DFT results

- ZnO:Na,B (4.17 and 4.17 cat%, respectively), layered hexagonal structure with the layers fixed flat, zero pressure, one Zn44Na2B2O48 SQS: r²SCAN+rVV10 effective coordination of O atoms 3.8, average length of bonds to O 1.927 Å
- aluminum- and molybdenum-codoped HfO2, space group Pbcn (No. 60), cation-site fractions 12.5% Al and 6.25% Mo, zero pressure, one Hf26Al4Mo2O64 SQS: r²SCAN+rVV10 effective coordination of O atoms 2.7, average length of bonds to O 2.030 Å
- magnesium and molybdenum co-doped tetragonal-phase ZrO2 (P42/nmc), at 6.25% and 6.25% of cation sites, respectively, zero pressure, one Zr28Mg2Mo2O64 SQS: r²SCAN+rVV10 effective coordination of O atoms 3.1, average length of bonds to O 2.104 Å
- magnesium-doped Hf0.5Zr0.5O2, antipolar orthorhombic phase (Pbca), 6.25% of cation sites doped, 3.12% of oxygen sites vacant as compensation, Hf15Zr15Mg2O62 SQS supercell, one configuration, matched to the polar phase's (111) plane at 0% biaxial strain, own lowest-energy orientation: r²SCAN+rVV10 effective coordination of O atoms 3.4, average length of bonds to O 2.134 Å
- Ca/W co-substituted HfO2 (monoclinic, P21/c) with cation fractions of 6.25% and 6.25%, respectively, zero pressure, one Hf28Ca2W2O64 SQS: r²SCAN+rVV10 effective coordination of O atoms 3.3, average length of bonds to O 2.115 Å
- tetragonal (P42/nmc) Hf0.25Zr0.75O2 with Ba on 3.12% of the cation sites and compensating vacancies on 1.56% of the O sites, stress-free, one quasi-random Zr24Hf7BaO63 cell: r²SCAN+rVV10 (remark: the tetragonal cell is distorted, and is tetragonal only on average) effective coordination of O atoms 3.3, average length of bonds to O 2.150 Å
- silicon- and tin-codoped HfO2, space group Pbcn (No. 60), cation-site fractions 6.25% Si and 6.25% Sn, zero pressure, one Hf28Si2Sn2O64 SQS: r²SCAN+rVV10 effective coordination of O atoms 2.8, average length of bonds to O 2.048 Å